Calculated properties

With PBEsol, we obtain for TiSiGe [#43] a cell volume per atom of 14.6 Å³/atom.
Calculations on an α-quartz silicon(IV) oxide(0001) slab [#154] (5.5 Å film) with HSE06 yield an E_vac − E_CBM of 4.33 eV. When SiO2 (phase not stated) is measured, the electron affinity is 0.9 eV.
With PBE, we obtain for a Bi-for-Mg substitution (BiMg) (next to 2 P and 2 Se) in Mg4P2Se [#123] (1 in 16) an energy of substitution of 0.81 eV.
With rev-vdW-DF2, we obtain for the (111) surface of L12 ZrIr3 [Pm-3m] (13.8 Å film) (remark: doubtful: it includes the strain energy of another functional's geometry) a surface formation energy of 2.75 J m-2.
With vdW-DF-cx, we obtain for a neutral Ca interstitial (Ca_i) in 6R-calcium digermanide (24-atom cell, Ca-rich) (remark: doubtful: it includes the strain energy of another functional's geometry) a defect formation enthalpy ΔH_f of 1.91 eV.
With PBE, we obtain for an yttrium orthoniobate(100) slab [#4] (15.6 Å film) a surface formation energy of 0.85 J m-2.
Calculations on a magnesium metasilicate(100) slab [#12] (6.2 Å film) with SevenNet-l3i5 (machine-learned potential) yield a surface formation energy of 0.12 J m-2.
Calculations on fcc Ir [Fm-3m] with PBEsol yield an electronic density of states near the Fermi level (within about 0.4 eV) of 0.942 states/eV per atom.